DFT results

At the PBEsol on HSE06 geometries level, Ni$_\text{Ti}$ in anatase TiO$_2$ (I4$_1$/amd, tetragonal) (charge +2, spin 1, about C2 symmetry, nucleus: O with 3 Ti at 1.92 to 1.99 Å, 2.75 Å from the atom with the most spin, mean of 2 alike) (remark: a lower, rearranged state exists) shows an isotropic ¹⁷O hyperfine constant A$_{iso}$ of -2.53 MHz, a ¹⁷O anisotropic HFCC A$_{aniso}$ (A∥ = A$_{iso}$ + 2A_aniso) of -3.98 MHz, a nuclear quadrupole coupling constant of ¹⁷O of -1.08 MHz and a Voronoi atomic spin population ρ of 0.050 electrons.
According to DFT-r2SCAN, AlSb (space group F-43m) doped with 2.7×10²⁰ cm⁻³ Si occupying 1.56% of the Sb sublattice (periodic dopants (q = 0), undoped r2SCAN+rVV10 cell) (remark: not checked against measurements) has a spin-orbit correction to the Fermi level's depth below the valence band maximum of the undoped host with rigid bands at the same hole density of 0.101 eV.